tetragonal Co$_2$Ru$_4$NbTa (P4/mmm), Nb$_\text{Ta}^{0}$ center, 32-atom supercell | r²SCAN | mean density of states in a window of roughly ±0.4 eV centred on E$_F$ 1.005 states/eV per atom
tetragonal V$_2$Te (P4/nmm), Br$_\text{Te}$ center, 1 of 8 replaced | PET-OMat-S (machine-learned potential) (remark: doubtful: it includes the strain energy of another functional's geometry) | substitution energy E$_{sub}$ 0.03 eV
tetragonal Bi$_2$Ba$_5$O$_2$ (P4/mmm), V$_\text{Ba}^{0}$ center (13-fold site), 36-atom supercell | r²SCAN (remark: doubtful) | cell spin magnetic moment 0.487 Bohr magnetons | maximum site-projected spin moment 0.058 Bohr magnetons
hexagonal Cu$_2$LaMg (10$\bar{1}$0) surface (P6$_3$/mmc), 11.9 Å thin film | r2SCAN+SOC | work function Φ 2.99 eV
Mg2CdHgTe4 (P3m1), (11-20) surface, 11.4 Å film | HSE | surface energy 0.23 J/m²
trigonal In$_2$SeS (P3m1) | HSE06+D3(BJ) | calculated largest gap near E$_F$ 1.303 eV | calculated energy separation between the highest filled and lowest empty states 1.303 eV
rhombohedral AgIrLa$_2$ (11$\bar{2}$0) surface (R$\bar{3}$m), 8.4 Å thin film | HISS (remark: doubtful: it includes the strain energy of another functional's geometry) | surface energy 0.89 J/m²
trigonal GaBPSb (P3m1), V$_\text{Sb}^{0}$ center, 36-atom supercell, elemental reference states | TM (remark: doubtful: it includes the strain energy of another functional's geometry) | formation energy E$_f$ 4.04 eV
tetragonal AgTi$_2$ (I4/mmm), Pt$_\text{Ti}$ center, 1 of 18 replaced | r²SCAN | cell length a 2.857 Å | cell parameter along the c axis 12.41 Å | ⟨d⟩ from the doped site to its 12 NNs 2.858 Å | ΔV/V (per-atom volumes) -1.116 %
BaSr2CaO4 (P4/mmm) | HSE | incompressibility 89 GPa
orthorhombic AlZnLa (100) surface (Pnma), 11.5 Å thin film | r²SCAN | mean density of states in a window of roughly ±0.2 eV centred on E$_F$ 0.629 states/eV per atom
TiRu6Al5 (Cmmm) | PET-MAD-S 1.6 (machine-learned potential) | G$_{Hill}$ 103.9 GPa | Young's modulus E in the Hill approximation 265.4 GPa | Poisson's ratio (Hill) 0.277 | longitudinal acoustic velocity (polycrystalline average) 6.444 km s⁻¹ | aggregate shear-wave velocity V$_S$ 3.578 km s⁻¹ | θ$_D$ from elastic constants 498.8 K